Simulation summary

## β-SiC, chromium incorporated on the carbon sublattice, charge state +1, 3 unpaired electrons, off-site Cr resembling a vacancy-interstitial pair, free-carrier scattering neglected, defect concentration 1 × 10²⁰ cm⁻³
HSE06 (partly with r2SCAN force constants) + T-matrix and Boltzmann transport results
remark: the same calculation in r2SCAN missed its lab check on dopants that give free carriers; the defect's scattering is probably a little low; leaves out scattering by the defect's spin or reorientation
mean phonon-defect scattering rate (2 THz): 0.74 ns⁻¹
mean phonon-defect scattering rate (3 THz): 7.3 ns⁻¹
mean phonon-defect scattering rate (4 THz): 170 ns⁻¹
mean phonon-defect scattering rate (6 THz): 150 ns⁻¹
mean phonon-defect scattering rate (8 THz): 240 ns⁻¹
mean phonon-defect scattering rate (12 THz): 160 ns⁻¹